formula; space group; case; functional; remark; result
NbSnPtS6; P3m1; -; optPBE-vdW; -; density of states N(E) averaged over approximately E_F ± 0.2 eV 0.272 states/eV per atom
inverse Heusler Fe2CoGe; -; -1% (110) biaxial strain; DFT-PBEsol; -; "density of states N(E) averaged over approximately E_F ± 0.2 eV 0.467 states/eV per atom; mean carrier speed at the Fermi energy 3.832 10⁵ m/s; spin polarization near the Fermi level 31.29 %; largest local spin magnetic moment μ_spin 2.608 μ_B; MAE (positive for easy axis) 0.006 meV atom⁻¹; K_u 0.087 MJ/m³"
Y3Ir2AgIn3; P-62m; -; DFT-PBEsol; -; density of states N(E) averaged over approximately E_F ± 0.2 eV 0.642 states/eV per atom
ScTi2MnO6; R3; -; DFT-r2SCAN; -; "density of states N(E) averaged over approximately E_F ± 0.2 eV 0.397 states/eV per atom; spin polarization near the Fermi level 93.04 %; largest local spin magnetic moment μ_spin 4.483 μ_B"
IrMn3Ag2; Pm, No. 6; -3% (001) biaxial strain; DFT-PBEsol; -; "density of states N(E) averaged over approximately E_F ± 0.2 eV 0.659 states/eV per atom; spin polarization near the Fermi level -4.33 %; largest local spin magnetic moment μ_spin 3.599 μ_B; total energy per atom referenced to zero strain 12.05 meV atom⁻¹; average in-plane normal stress (+ tensile, − compressive) -3.848 GPa"
Au3Al; I4/mmm; -; DFT-r2SCAN; -; "density of states N(E) averaged over approximately E_F ± 0.2 eV 0.296 states/eV per atom; mean carrier speed at the Fermi energy 10.46 10⁵ m/s"
RhAl2Cu2; P4/m; -1.5% biaxial strain in the (001) plane; LDA (VWN); -; density of states N(E) averaged over approximately E_F ± 0.2 eV 0.417 states/eV per atom
V2WSiGe5; P1, No. 1; -; DFT-PBEsol; -; density of states N(E) averaged over approximately E_F ± 0.2 eV 0.490 states/eV per atom
ScCrW4; Cm, No. 8; -; r2SCAN+rVV10; -; density of states N(E) averaged over approximately E_F ± 0.2 eV 0.678 states/eV per atom
MnAu2Ga; Fm-3m; on the lattice of MnRh2Ga; OFR2; -; "density of states N(E) averaged over approximately E_F ± 0.2 eV 0.317 states/eV per atom; mean carrier speed at the Fermi energy 9.016 10⁵ m/s; spin polarization near the Fermi level -11.84 %; largest local spin magnetic moment μ_spin 3.549 μ_B"
Pd2In3; P-3m1, No. 164; -; TASK; -; density of states N(E) averaged over approximately E_F ± 0.2 eV 0.252 states/eV per atom
delta-hafnium nitride; -; [111] axis strained uniaxially by -1.2%; DFT-HSE06; -; "density of states N(E) averaged over approximately E_F ± 0.2 eV 0.260 states/eV per atom; mean carrier speed at the Fermi energy 12.45 10⁵ m/s; total energy per atom referenced to zero strain 1.887 meV atom⁻¹; uniaxial tensile stress (negative in compression) -4.166 GPa"
Ni2AuIn; P4/mmm, No. 123; +1.5% (100) biaxial strain; DFT-HSE06; -; "density of states N(E) averaged over approximately E_F ± 0.2 eV 0.174 states/eV per atom; mean carrier speed at the Fermi energy 6.727 10⁵ m/s"
V2FeCu5; P-4m2; -; DFT-PBEsol; doubtful: the average over energy may be far from the value at the Fermi level itself, and can even change the other way; density of states N(E) averaged over approximately E_F ± 0.2 eV 0.808 states/eV per atom
PtNb2S6; C2/m, No. 12; -; vdW-DF-C09; -; density of states N(E) averaged over approximately E_F ± 0.2 eV 0.154 states/eV per atom
B19 MoRh; Pmma, No. 51; -; SCAN; -; "density of states N(E) averaged over approximately E_F ± 0.2 eV 0.747 states/eV per atom; mean carrier speed at the Fermi energy 5.315 10⁵ m/s"
Sr2Pt3LiAs4; P-4m2, No. 115; -; vdW-DF-C09; -; density of states N(E) averaged over approximately E_F ± 0.2 eV 0.363 states/eV per atom
Hf3Cu; P4/mmm, No. 123; -; DFT-PBEsol; -; "density of states N(E) averaged over approximately E_F ± 0.2 eV 0.831 states/eV per atom; mean carrier speed at the Fermi energy 2.926 10⁵ m/s; Voigt–Reuss–Hill shear modulus 53.41 GPa; VRH Young's modulus 140.1 GPa; isotropic Poisson ratio (VRH) 0.312; polycrystalline longitudinal sound velocity 3.849 km s⁻¹"
V2Cr3; I4/mmm, No. 139; -; DFT-r2SCAN; -; density of states N(E) averaged over approximately E_F ± 0.2 eV 0.643 states/eV per atom
Li2AgSb; Amm2; -; MS-PBEl; -; "density of states N(E) averaged over approximately E_F ± 0.2 eV 0.331 states/eV per atom; mean carrier speed at the Fermi energy 3.682 10⁵ m/s"
Sc3RuGa2Zn3; P-62m, No. 189; -; DFT-PBEsol; -; "density of states N(E) averaged over approximately E_F ± 0.2 eV 0.888 states/eV per atom; Voigt–Reuss–Hill shear modulus 34.75 GPa; VRH Young's modulus 93.29 GPa; stiffness matrix element C11 131.9 GPa; stiffness matrix element C12 74.99 GPa; stiffness matrix element C13 85.39 GPa"
U2Ir2In; P4/mbm, No. 127; -; rev-vdW-DF2+SOC; -; "density of states N(E) averaged over approximately E_F ± 0.2 eV 2.087 states/eV per atom; largest local spin magnetic moment μ_spin 0.457 μ_B; highest atom-resolved orbital moment m_L in absolute value 0.818 μ_B"
Nb2TiZr2N5; R3m, No. 160; at the lattice parameters of Cr2TiZr2N5; SCAN+rVV10; -; density of states N(E) averaged over approximately E_F ± 0.2 eV 0.340 states/eV per atom
Pd3Cd; Pm-3m, No. 221; -; WC; -; density of states N(E) averaged over approximately E_F ± 0.2 eV 0.938 states/eV per atom